Calculated properties

monoclinic CdF6H2Mg3 in C2/m, monoclinic by DFT (PBE) (remark: doubtful: it includes the strain energy of another functional's geometry) => energy of mixing from Mg3CdF8 and Mg3CdH8 in the Cmmm structure -30.97 meV/atom